{"formula": "amorphous InGaZnO4 of low density (5.24 g/cm³)", "case": "In atom (neighbours O at 2.10, 2.12, 2.13, 2.13 and 2.20 Å; nearest metal Ga at 2.91 Å; 2.89 Å from the defect) at interstitial H (charge +1; as a hydroxyl; nearest metals In at 2.6 Å, In at 2.6 Å, In at 2.9 Å, Ga at 3.1 Å and In at 3.1 Å)", "xc": "r²SCAN ΔSCF", "remark": "not checked against measurements; a learned potential made the glass; without the cell's charged background, about 0.2 eV higher per unit of positive charge", "In 3d BE shift vs. mean In BE of the defect-free film [eV]": 0.32}